Calculated properties

Crystal	Symmetry	Case	Theory	Remark	Calculated band-gap energy [eV]
FeCN2	P63/mmc	(11-20) surface, 4.6 Å film	DFT (PBEsol)	not the ground state	0.00
Li2PdI6	P-31m	-	DFT-LDA	-	0.74
trigonal Mg2Ga2S2Se3	#164	-	HISS	-	2.06
MgCoGa2	-	(010) film, about 7 Å thick (on the ordered crystal's own axes), with Al for the outermost Ga	DFT (PBEsol)	-	0.00
TiPt4	-	(001) film, about 14 Å thick (on the ordered crystal's own axes), with Ir for the outermost Pt	OFR2	-	0.00
Na3CrO4	-	(100) surface slab, thickness t ≈ 10 Å (ordered-cell indices), Se substitution at the outermost O sites	HSE06 hybrid DFT	doubtful	1.48
monoclinic WTiSiGe3	#5	(100) surface, 4.2 Å slab	PBEsol+DMFT	-	0.00
tetragonal CaCoMnGe2	#119	-	PBEsol+DMFT	-	0.00
rhombohedral strontium hexafluorotitanate (SrTiF6)	#166	(11-20) surface, 14.3 Å slab	r2SCAN meta-GGA	-	4.98
rhombohedral ordered Cd0.75Hg0.25S0.5Se0.5	#160	(11-20) surface, 10.5 Å slab	DFT (PBEsol)	-	1.05
tetragonal ordered Mg0.5Zn1.5La	#123	-	DFT-LDA	-	0.00
orthorhombic Rh2Sn	#62	(001) surface, 16.0 Å slab	SOGGA	-	0.00